First-principles data

Task: estimate the r2SCAN+rVV10//rev-vdW-DF2 result for the dissociation of adsorbed CHCHCCCHCHCC into adsorbed CCHCCCHCHCC and H on Rh(100) (remark: the same calculation in rev-vdW-DF2 missed its lab check).
Answer: activation barrier relative to the adsorbed reactant 0.66 eV

Task: estimate the r2SCAN+rVV10//rev-vdW-DF2 result for the reaction Ta(CH3)3Cl2* → Ta(CH2)(CH3)2Cl2* + H* on Al-terminated Al3Ta(110) precovered with 17.2 Al per nm² (1.4 nm² cell) (remark: the same calculation in rev-vdW-DF2 missed its lab check on clean surfaces' barriers; the barrier may be too high, as the path starts above the reactants' lowest state; a lower path, on which other bonds change too, may exist).
Answer: activation barrier relative to the adsorbed reactant 1.50 eV and apparent activation barrier, referenced to the gas-phase reactant 1.03 eV

Q: What does RPBE//rev-vdW-DF2 give for the reaction CH3OH* → CH3O* + H* on Mo/Si-terminated tetragonal MoSi2(110)?
A: The activation barrier relative to the adsorbed reactant is 1.02 eV and the apparent activation barrier, referenced to the gas-phase reactant is 0.74 eV.

Task: estimate the optB88-vdW//rev-vdW-DF2 result for the reaction HF* → F* + H* on Al/Cu-terminated η2-CuAl(001) (axes b < c < a) (remark: the same calculation in rev-vdW-DF2 missed its lab check).
Answer: activation barrier relative to the adsorbed reactant 0.06 eV and apparent activation barrier, referenced to the gas-phase reactant -0.35 eV

Task: estimate the optB88-vdW//rev-vdW-DF2 result for N(CH3)3* → CH3N(CH2)CH3* + H*, Al/Cu-terminated θ-CuAl2(101) (remark: the same calculation in rev-vdW-DF2 missed its lab check).
Answer: activation barrier relative to the adsorbed reactant 1.65 eV and apparent activation barrier, referenced to the gas-phase reactant 0.55 eV

Q: What does RPBE//rev-vdW-DF2 give for the reaction RhCl3* → RhCl2* + Cl* on Al/Rh-terminated RhAl(110) precovered with 11.9 H per nm² (1.01 nm² cell) (remark: it may split as it lands)?
A: The activation barrier relative to the adsorbed reactant is 0.43 eV.

Q: What does RPBE//rev-vdW-DF2 give for the reaction Hf(N(CH3)2)3(NH3)* → Hf(N(CH3)2)3* + NH3* on Hf/N-terminated HfN(100) (remark: the barrier may be too low, as DFT didn't follow the whole path)?
A: The activation barrier relative to the adsorbed reactant is 1.10 eV.

Q: What does rev-vdW-DF2 give for the dissociation of adsorbed AlCl into adsorbed Al and adsorbed Cl on Al/Ru-terminated RuAl(110) (remark: this method missed its lab check)?
A: The activation barrier relative to the adsorbed reactant is 0.64 eV and the apparent activation barrier, referenced to the gas-phase reactant is -2.37 eV.

Task: estimate the rev-vdW-DF2 result for the reaction CH3NH* → CH3* + NH* on Si-terminated HfSi(210) (axes b < c < a) (remark: this method missed its lab check).
Answer: activation barrier relative to the adsorbed reactant 1.28 eV

Task: estimate the rev-vdW-DF2 result for Al(CH3CH(CH2)CH3)I(ads) → Al(CH3CH(CH2)CH3)(ads) + I(ads) on D0₂₃ ZrAl3(110) (Al-terminated) (remark: this method missed its lab check).
Answer: activation barrier relative to the adsorbed reactant 0.02 eV

Task: estimate the optB88-vdW//rev-vdW-DF2 result for the reaction CH3CH2I* → C2H5* + I* on Ru(0001) precovered with 2.9 tmm per nm² (1.02 nm² cell, tmm: trimethylenemethane) (remark: the same calculation in rev-vdW-DF2 missed its lab check on clean surfaces' barriers).
Answer: activation barrier relative to the adsorbed reactant 1.13 eV, reverse E_a relative to isolated adsorbed products 2.29 eV and apparent activation barrier, referenced to the gas-phase reactant 0.66 eV

Task: estimate the optB88-vdW//rev-vdW-DF2 result for Si2Cl6* → SiCl2SiCl3* + Cl* on Si-terminated CoSi2(111) with 3.4 Cp nm⁻² preadsorbed (supercell area of 1.49 nm²) (remark: the same calculation in rev-vdW-DF2 missed its lab check on clean surfaces' barriers; the surface itself rearranges; the search may have missed a lower arrangement of the layer; the barrier may be too low, as DFT didn't follow the whole path).
Answer: activation barrier relative to the adsorbed reactant 1.27 eV and apparent activation barrier, referenced to the gas-phase reactant 0.49 eV

Q: What does rev-vdW-DF2 give for the reaction Ir(hfac)(CO)2* → Ir(CO)2* + hfac* on Ir(111) precovered with 11.2 Al per nm² (1.61 nm² cell, hfac: hexafluoroacetylacetonate) (remark: this method missed its lab check on clean surfaces' barriers; the surface itself rearranges; it may split as it lands; the search may have missed a lower arrangement of the layer; the saddle is mainly another motion than the bond's breaking; further bonds break past the saddle)?
A: The activation barrier relative to the adsorbed reactant is 0.19 eV.

Q: What does optB88-vdW//rev-vdW-DF2 give for the reaction Si2Cl6* → SiCl2SiCl3* + Cl* on Si-terminated C54-TiSi2(111) precovered with 8.8 Si per nm² (1.36 nm² cell) (remark: the same calculation in rev-vdW-DF2 missed its lab check on clean surfaces' barriers; DFT didn't follow the whole path)?
A: The activation barrier relative to the adsorbed reactant is 0.48 eV, the reverse E_a relative to isolated adsorbed products is 1.07 eV, the apparent activation barrier, referenced to the gas-phase reactant is -0.23 eV and the transition-state destabilization relative to the clean surface, both energies referenced to the gas (positive = less stable) is -0.05 eV.

Task: estimate the r2SCAN+rVV10//rev-vdW-DF2 result for RuCl2(CO)3(ads) → RuCl(CO)3(ads) + Cl(ads) over Si-precovered (14.4 per nm²) Ru/Si-terminated RuSi(110) of the CsCl type (supercell area of 0.97 nm²) (remark: the same calculation in rev-vdW-DF2 missed its lab check on clean surfaces' barriers; the surface itself rearranges).
Answer: activation barrier relative to the adsorbed reactant 0.67 eV, apparent activation barrier, referenced to the gas-phase reactant -1.58 eV and transition-state destabilization relative to the clean surface, both energies referenced to the gas (positive = less stable) 1.52 eV

Task: estimate the optB88-vdW//rev-vdW-DF2 result for Al(CH3)3* dissociation into Al(CH3)2* and CH3* on I-precovered Mo(110) (5.3 I/nm²) (supercell area of 1.12 nm²) (remark: the same calculation in rev-vdW-DF2 missed its lab check on clean surfaces' barriers; getting through the layer probably has a higher barrier; DFT didn't follow the whole path).
Answer: activation barrier relative to the adsorbed reactant 0.34 eV and apparent activation barrier, referenced to the gas-phase reactant -0.27 eV